{"formula": "SmB₂C₂", "sg": "P4/mbm", "xc": "r²SCAN", "ε″ (interband, 3 eV)": 4.7, "ε″ (interband, 5 eV)": 4.8}
{"formula": "PbHg2S2I2", "sg": "P4/mbm", "xc": "HSE06", "calculated bandgap [eV]": 2.28}
{"formula": "Li4GdUO6", "sg": "C2", "xc": "r²SCAN+U shifted to the HSE06 gap", "direct absorption onset at α = 1 μm⁻¹ [eV]": 3.95, "calculated absorption onset relative to the band gap [eV]": 0.02, "direct absorption onset at α = 10 μm⁻¹ [eV]": 5.54, "absorption coefficient at 589 nm from direct transitions [per μm]": 0.00, "limiting efficiency of a 0.5-micrometre-thick solar cell based on the direct absorption spectrum [%]": 0.0}
{"formula": "Rh3Pt5", "sg": "Cmmm", "xc": "r²SCAN", "unscreened plasma frequency [eV]": 7.09, "root-mean-square Fermi velocity [×10⁵ m/s]": 4.34, "bulk resistivity × electron mean free path [×10⁻¹⁶ Ω m²]": 4.94, "minimum plasma frequency [eV]": 6.87, "plasma frequency along the direction where it is highest [eV]": 7.30, "best-axis ρλ [×10⁻¹⁶ Ω m²]": 4.68}
{"formula": "FeTeS", "sg": "Pmn2₁", "xc": "r²SCAN", "average Bader volume per Fe atom [Å3]": 10.7, "average Bader volume per Te atom [Å3]": 22.5, "average Bader volume per S atom [Å3]": 18.7}
{"formula": "AmCmV₂O₈", "sg": "I4̄m2", "xc": "r²SCAN", "atomic volume [A^3/atom]": 14.3}
{"formula": "La₃RhIrPdSn₃", "sg": "P6̄", "xc": "r²SCAN", "shear modulus of elasticity [GPa]": 41.3, "tensile modulus [GPa]": 109, "Poisson's ratio": 0.32, "theoretical density [g cm⁻³]": 9.26, "bulk modulus of elasticity [GPa]": 98.2, "universal anisotropic index": 0.08}
{"formula": "Ti₂Cu₂Zn", "sg": "I4/mmm", "xc": "r²SCAN", "maximum ρλ over the transport axes [×10⁻¹⁶ Ω m²]": 14.7}
{"formula": "Sr3PtP2", "sg": "Pnma", "xc": "r²SCAN+rVV10", "ΔHf [eV/atom]": -1.16}
{"formula": "δ′-SrSiO3", "sg": "P21/c", "xc": "r²SCAN", "C46 [GPa]": -8.1}
{"formula": "Cs₂CrH₄F₁₀", "sg": "P2₁/c", "xc": "r²SCAN+U", "fluorine 2p occupation number per atom": 5.6, "DOS-weighted average of E − E_VBM over occupied F 2p states [eV]": -2.89}
{"formula": "Ca2AuZn3", "sg": "Fmmm", "xc": "r²SCAN", "volume-normalised absorption cross-section of a small spherical particle in water over 400–700 nm [μm²/μm³]": 26, "volume-normalised absorption cross-section of a small spherical particle in water over 700–1350 nm [μm²/μm³]": 3.9}